DFT results

rev-vdW-DF2 gives the reaction Mo((CH3)3CN)2(N(CH3)2)2* → Mo((CH3)3CN)2(CH3NCH2)(N(CH3)2)* + H* on Mo(321) precovered with 1.8 (CH3)3CN per nm² (1.67 nm² cell) (remark: this method missed its lab check on clean surfaces' barriers) a transition-state energy relative to the gas-phase reactant of -3.03 eV. LAK on r²SCAN geometries gives a Zn atom (with a share of the trapped electrons; neighbours O at 1.91 and 1.99 Å; nearest metal Zn at 2.43 Å; 1.3 Å from the defect) at an O vacancy (charge 0; the missing O was bonded to 1 In and 3 Zn; nearest metals Zn at 1.3 Å, Zn at 1.5 Å, Zn at 2.1 Å, In at 2.6 Å and In at 3.4 Å) in amorphous In-Zn oxide (In:Zn = 1:5) (remark: such values missed their lab check; a learned potential made the glass; includes a lasting rearrangement of the glass) a ⁶⁷Zn NMR quadrupolar coupling parameter C_Q of 45.9 MHz and an EFG tensor asymmetry of 0.42. harmonic transition-state theory on r²SCAN+rVV10//rev-vdW-DF2 predicts that the reaction Al(Me-amd)(CH$_{3}$)* → Al(CH$_{3}$)* + Me-amd* on Al-terminated NiAl(100) (Me-amd: N,N'-dimethylacetamidinate) (remark: the same calculation in rev-vdW-DF2 missed its lab check on barriers) has a 200 °C forward rate constant, log10(k/s⁻¹) of 4.9, a 300 °C forward rate constant, log10(k/s⁻¹) of 6.4, a 400 °C forward rate constant, log10(k/s⁻¹) of 7.5 and a log10 of the site-normalized backward rate constant in s⁻¹ at unit coverages, 300 °C of 4.2. PBEsol on HSE06 geometries predicts that the S-Si pair (S$_{N}$–Si$_{Al}$) in AlN (charge +1, spin 1/2, about Cs symmetry, nucleus: Al with 4 N at 1.89 to 1.93 Å, 3.28 Å from the atom with the most spin) has a spin density integrated over the atom's Voronoi cell of 0.018 electrons.